Computed values

Formula, Space group, Functional, Remark, Result
orthorhombic BaCaSn intermetallic, #62, HSE06 with spin–orbit coupling, -, thermoelectric power of the undoped crystal parallel to the a axis at 900 K 17 μV K⁻¹
rubidium-intercalated graphite (RbC8), -, r2SCAN with spin–orbit coupling, "The undoped crystal's own electrons and holes change the coefficient by 10 μV/K or more up to 10²¹ per cm³ at 300 K, up to 10²¹ at 600 K and up to 10²¹ at 900 K, and the second set's often at heavier doping and lower temperature too. Those values, of which some even have their sign reversed, hang on the overlap, and on giving electrons and holes the same relaxation time. r2SCAN can close a real gap. HSE06 gives these bands no gap", thermoelectric power of the undoped crystal parallel to the c axis at 300 K -2 μV K⁻¹; thermoelectric power of the undoped crystal parallel to the c axis at 600 K -2 μV K⁻¹; thermoelectric power of the undoped crystal parallel to the c axis at 900 K -2 μV K⁻¹
rhombohedral bismuth telluride Bi8Te9, #166, r2SCAN with spin–orbit coupling, "The undoped crystal's own electrons and holes change the coefficient by 10 μV/K or more up to 10²⁰ per cm³ at 300 K, up to 10²⁰ at 600 K and up to 10²⁰ at 900 K, and the second set's often at heavier doping and lower temperature too. Those values, of which some even have their sign reversed, hang on the overlap, and on giving electrons and holes the same relaxation time. r2SCAN can close a real gap. HSE06 gives these bands no gap", thermoelectric power of the undoped crystal parallel to the c axis at 300 K -20 μV K⁻¹; thermoelectric power of the undoped crystal parallel to the c axis at 600 K -71 μV K⁻¹
orthorhombic rubidium phosphide Rb2P3, #69, HSE06 with spin–orbit coupling, -, thermoelectric power of the undoped crystal parallel to the a axis at 600 K 236 μV K⁻¹; thermoelectric power of the undoped crystal parallel to the a axis at 900 K 166 μV K⁻¹; Seebeck coefficient along b at zero doping and T = 600 K 503 μV K⁻¹; Seebeck coefficient along b at zero doping and T = 900 K 396 μV K⁻¹; thermoelectric power of the undoped crystal parallel to the c axis at 600 K -730 μV K⁻¹; thermoelectric power of the undoped crystal parallel to the c axis at 900 K -457 μV K⁻¹
orthorhombic rhenium phosphide ReP3, #62, r2SCAN with spin–orbit coupling, "The undoped crystal's own electrons and holes change the coefficient by 10 μV/K or more up to 10¹⁸ per cm³ at 300 K, up to 10²⁰ at 600 K and up to 10²⁰ at 900 K, and the second set's often at heavier doping and lower temperature too. Those values, of which some even have their sign reversed, hang on the gap, and on giving electrons and holes the same relaxation time. r2SCAN usually makes a gap too narrow. HSE06 gives these bands a gap of 0.39 eV", intrinsic Seebeck coefficient at 300 K 5 μV K⁻¹
high-pressure orthorhombic FeP4, -, HSE06 with spin–orbit coupling, -, thermoelectric power of the undoped crystal parallel to the a axis at 900 K -145 μV K⁻¹; Seebeck coefficient along b at zero doping and T = 900 K -194 μV K⁻¹; thermoelectric power of the undoped crystal parallel to the c axis at 900 K -154 μV K⁻¹
trigonal strontium magnesium copper antimonide Sr3Mg2Cu2Sb4, #164, HSE06 with spin–orbit coupling, -, thermoelectric power of the undoped crystal parallel to the c axis at 300 K 65 μV K⁻¹
orthorhombic strontium yttrium sulfide SrY2S4, #63, r2SCAN with spin–orbit coupling, -, thermoelectric power of the undoped crystal parallel to the c axis at 900 K 173 μV K⁻¹